When Ba2MnFeO6 (space group R-3m) is calculated with r2SCAN, the magnetization M is 0.00 μB/atom.
When Lu2In2Hf3O12 (space group P-1) is calculated with r2SCAN, the magnetization M is 0.00 μB/atom.
We ran PBE on Be4TiN4 (space group P63mc) and found that its magnetization M is 0.00 μB/atom.
We ran r2SCAN+rVV10 on AgCdUCl6 (space group P-1) and found that its magnetization M is 0.33 μB/atom.